[r²SCAN with HSE06 band edges] α-KHF2 (space group I4/mcm), Ca on K's site, in the growth that favours it most (remark: further charges may be stable): ΔE_f(q = +1) with the Fermi energy at the VBM = -4.22 eV, ΔE_f(q = 0) with the Fermi energy at the VBM = 4.40 eV
[r²SCAN with HSE06 band edges] 21R-SiC, C_i: (2+/+) double donor level above the valence band = 0.80 eV, (2+/+) double donor level below the conduction band = 1.94 eV, (+/0) donor level above the valence band = 1.59 eV, (+/0) donor level below the conduction band = 1.14 eV
[r2SCAN] SmScHgTl (space group F-43m), neutral Sc vacancy, Sc-rich: formation energy before relaxation = 1.23 eV, change in net magnetisation with 4f moments omitted = -2.2 μ_B
[r2SCAN] TmPd2Si2 (space group I4/mmm), (101) surface, ending in half a plane of Tm over Pd: surface formation energy = 1.66 J/m2
[HSE06] ordered CdTe0.5Se0.25S0.25(001) (space group I-42m), terminated by half a plane of Cd over SeS, from the bulk band edges: conduction band minimum below the vacuum level = 4.38 eV
[HSE06] Mg4Se3S (space group Pmn21), S vacancy (remark: further charges may be stable): (2+/0) transition level above the valence band = 2.04 eV, (2+/0) transition level below the conduction band = 1.82 eV
[r²SCAN+rVV10] AgTaO(SeO3)2(310) (space group Cmcm), terminated by OSe (out of O2Se) over 2 O, half a plane of Ag, Se, 2 O, O (out of O2Se) and Ta2O2, from the bulk band edges: conduction band minimum below the vacuum level = 2.94 eV
[r²SCAN+U] barium chromium oxide (Ba2CrO4) (space group Pnma), (001) facet, terminated by Ba over 2 O, from the bulk band edges: VBM depth below vacuum = 2.34 eV
[HSE06] C (space group Fd-3m), N on C's site next to P on C's site: total magnetization for charge state q = +2 = 0 μ_B, total magnetization for charge state q = +1 = 1 μ_B, total magnetization for charge state q = 0 = 0 μ_B
[r²SCAN+U] ZnCr2O4 (space group Fd-3m), (110) surface, ending in half a plane of O over half a plane of Cr, half a plane of O and ZnCrO2: surface formation energy = 2.24 J/m2
[PBE0] beta-Si3N4 (space group P63/m), Ge on Si's site next to interstitial O (remark: the host may rearrange around Ge_Si–O_i(-2)): (0/2−) transition level above the valence band = 2.78 eV
[HSE06 on a learned potential's paths] wurtzite-derived ZnSiN2, Zn diffusing interstitially, ion charge: 2, path: the easiest: barrier height for migration = 0.28 eV
[PBE0] InGaZnO4 (space group P2/m), Sn on Ga's site next to Zn on Ga's site, an ordered alloy: (+/0) donor level above the valence band = 0.56 eV
[r2SCAN] Pd2ZrGa (space group Fm-3m), (100) surface, ending in half a plane of Pd over ZrGa: mean in-plane tensile surface stress = 2.5 N/m
[r2SCAN] ordered MgSe0.5S0.5(10-17) (space group R-3m), terminated by half a plane of Se over Mg, from the bulk band edges: conduction band minimum below the vacuum level = 3.04 eV
[r2SCAN] titanium copper germanide (TiCuGe) (space group Pnma), (001) facet, terminated by Cu over Cu and, on the other side, terminated by Ge over Ti: average surface energy of the two slab faces = 1.78 J/m2, mean tensile surface stress τ (in-plane average) = 1.6 N/m
[DD-RSH-CAM] chalcopyrite ZnSnN2 (space group I-42d), H_i: (+/0) donor level above the valence band = 1.25 eV, (+/0) donor level below the conduction band = 0.00 eV
[HSE06] C11H18CdO10(100) (space group P-1), terminated by O (out of H2O) over H (out of CH2), H (out of HO), CO2 (out of CHO2), H (out of CHO2), O (out of HO), CH (out of CH2), 2 H (out of H2O) and 2 C, from the bulk band edges: conduction band minimum below the vacuum level = 1.61 eV
[r2SCAN] vanadium selenide (VSe) (space group P6_3/mmc), Va_V^×, under vanadium-rich conditions: formation energy before relaxation = 1.69 eV
[HSE06] ordered GeSe0.25S0.75(1-12) (space group P-1), terminated by SeS over 2 S, from the bulk band edges: conduction band minimum below the vacuum level = 3.90 eV
[r²SCAN with HSE06 band edges] ordered CuGa0.5Al0.5Se2 (space group I-42m), Mn_Cu (remark: further charges may be stable): number of unpaired electrons (q = +1) = 5
[HSE06] lead titanium oxide (Pb2Ti3O8) (space group C2/m), (110) facet, terminated by O over O and Pb, from the bulk band edges: conduction band minimum below the vacuum level = 2.67 eV
[r²SCAN+rVV10 with HSE06 band edges] In2AsP (space group P-4m2), interstitial P: zero-phonon line (ZPL) for hole capture at q = 0 = 0.66 eV, reorganization energy for hole capture by the q = 0 defect = 0.63 eV
[r²SCAN with HSE06 band edges] MgSiAsP (space group I2_12_12_1), Al_Si: (0/−) acceptor level above the valence band = 0.05 eV, (0/−) acceptor level below the conduction band = 1.84 eV